{"compound": "ZrN (zirconium(III) nitride)", "space_group": "Fm-3m", "system": "freestanding 0.4-nm-thick (111)-oriented thin film, 3 atomic layers, Zr-terminated on both sides, T = 300 K, transport along [10-1]", "method": "RPBE on rescaled r2SCAN geometries", "remark": "not checked against measurements", "ballistic conductance normalised to width [G₀/nm]": 5.46, "Sharvin conductance per unit area [×10¹⁵ S/m²]": 1.06, "specific ballistic conductance (G/A) divided by its bulk value": 0.952, "conductivity ratio σ/σ_bulk assuming equal, constant relaxation times": 0.469, "majority-spin ballistic conductance fraction G_maj/(G_maj + G_min) [%]": 28}
{"compound": "3-layer stack of GaSe in AbbA CaaC AbbA stacking", "system": "registry given bottom first, anions in caps", "method": "HSE06 on r2SCAN+rVV10 geometries", "remark": "not checked against measurements", "electrostatic potential offset of layer 2 relative to layer 1 (averaged over each layer's atoms, layers labelled from the bottom) [mV]": 23.6, "electrostatic potential offset of layer 3 relative to layer 2 (averaged over each layer's atoms, layers labelled from the bottom) [mV]": -23.6}
{"compound": "the product complex of the gas-phase reaction MoH2Cp2 + Si(NH2)4 → MoH(NH2)Cp2 + SiH(NH2)3", "system": "singlet; second reactant: a molecular model of an amino group; surface modeled: silicon nitride", "method": "ωB97X-D3(BJ)", "distance between the Mo and H atoms whose bond is broken in the reaction [Å]": 4.11, "Mayer bond index of the Mo-H bond that the reaction cleaves": 0.00, "distance between the Si and N atoms whose bond is broken in the reaction [Å]": 3.81, "Mayer bond index of the Si-N bond that the reaction cleaves": 0.00, "Mo-N internuclear distance for the bond formed in going from reactants to products [Å]": 2.11, "MBO(Mo–N) for the bond formed during the reaction": 0.90}
{"compound": "single Cl-for-O substitution in a low-density model of amorphous InGaZnO4 at 4.75 g/cm³", "system": "EF at the CB minimum, chemical potentials set to half the Cl2 and O2 energies, oxygen site previously 1.83 Å from Ga, 2.00 Å from Zn and 2.06 Å from In", "method": "DD-PBE0", "remark": "a learned potential made the glass; not checked against measurements; one site in one model", "ΔEf (charge +1) [eV]": 2.37}
{"compound": "a shorted capacitor of tetragonal (P4mm) BaTiO3 (001) between RuO2-ended SrRuO3(001) electrodes", "system": "17 cation planes thick, ending in BaO, cubic perovskite SrRuO3 strained to fit the film, abrupt single-domain model, with Sr in place of all the outermost cations at its top interface, at the bottom electrode", "method": "PBEsol with a finer k-mesh on r2SCAN+rVV10 geometries", "remark": "the same calculation in r2SCAN+rVV10 missed its lab check; sensitive to spin; a band edge may be pinned at the Fermi level; includes any change in the interface's bonding", "electron barrier change ΔΦn upon polarization switching (away from the electrode minus toward it) [eV]": 0.67}
{"compound": "atomic oxygen adsorbed on the clean (100) facet of Ni", "system": "adsorbate surface density 1.04 × 10¹⁸ m⁻²", "method": "RPBE", "shortest interfacial O-Ni bond, adsorbate O to substrate Ni [Å]": 1.97}
{"compound": "Cl substituting for Si at the coincidence interface of C54 TiSi2(001) with two sheets of graphene", "system": "one solute atom per 0.59 nm², matched at 1:4 surface cells, rotated by 0.1°, graphene strained by -2.8% and -3.4%, with a the shortest axis and c the longest", "method": "RPBE+D4", "remark": "the same calculation in r2SCAN missed its lab check; an idealized interface, with no sites tried inside the graphene", "ΔW_sep per solute atom (Rice-Wang), solute on the TiSi2 fracture surface, negative for embrittlement [eV]": -0.96}
{"compound": "a free-standing (100) film of 6 cation layers cut from polar orthorhombic (Pca21) HfO2", "system": "polar axis c, at +3% biaxial strain, bare", "method": "r2SCAN+rVV10", "remark": "not checked against measurements; it may have no barrier to the lower form; only metastable", "polar displacement at the film center normalized to the bulk value (along the bulk polar direction) [%]": 61, "absolute in-plane polar displacement of the cations with respect to the anions at mid-film [Å]": 0.173, "out-of-plane polar displacement of cations relative to anions at the film centre (magnitude) [Å]": 0.000}
{"compound": "amorphous indium gallium oxide with an atomic In:Ga ratio of 1:1", "system": "Ga atom (neighbours O at 1.82, 1.89, 1.98 and 2.05 Å; H at 1.66 Å; nearest metal Ga at 2.98 Å; 1.66 Å from the defect) at an O vacancy holding one H (charge +1; as H on metal; the missing O was bonded to 3 In and 1 Ga; nearest metals Ga at 1.9 Å, In at 2.2 Å, In at 2.5 Å, In at 2.8 Å and In at 3.2 Å)", "method": "LAK ΔSCF on r2SCAN geometries", "remark": "not checked against measurements; a learned potential made the glass; without the cell's charged background, about 0.2 eV higher per unit of positive charge", "Ga 2p core-level binding energy shift relative to the Ga average in the defect-free film [eV]": -0.01}
{"compound": "Ir(211) with adsorbed CHCHCHCHC(CH)O", "method": "r2SCAN+rVV10//rev-vdW-DF2", "remark": "the same calculation in rev-vdW-DF2 missed its lab check", "ΔEf (vs. CH4(g), H2O(g), H2(g)) [eV]": 5.09}
{"compound": "H2S adsorbed on bare GaSb(110)", "system": "coverage 0.63 per nm², intact", "method": "RPBE-D3//r2SCAN+rVV10", "remark": "the same calculation in r2SCAN+rVV10 missed its lab check", "electronic adsorption energy ΔE_ads, exothermic negative [eV]": -0.64}
{"compound": "a-Si3N4 with an areal density of 4.3 per nm² for NH2 and 4.3 per nm² for NH", "system": "reaction N-H* + MoCl5 → N-MoCl4* + HCl at a full inhibitor layer of hexafluoroacetylacetone (enol) (bound by Hhfac + NH2* → C5HO2F6* + NH3; 1.7 per nm²), less one molecule per cell,, cell footprint 1.16 nm², gas pressure set to 10 Pa", "method": "transition-state theory on r2SCAN+rVV10", "remark": "not checked against measurements; its edge-sharing tetrahedra may be unusually reactive; one patch of a glass that a learned potential made; the slab has a lower form; with estimated vibrations", "log10 of the net rate per site in s⁻¹ at 250 °C, ignoring competing reactions": 0.3, "log10 of the net rate per site in s⁻¹ at 400 °C, ignoring competing reactions": 0.0, "log10 of the net rate per site in s⁻¹ at 550 °C, ignoring competing reactions": -0.1}